Computed values

r2SCAN+rVV10 predicts that cubic C(111) grown on cubic Si(111) has a minimum distance across the interface d_min of 1.95 angstrom.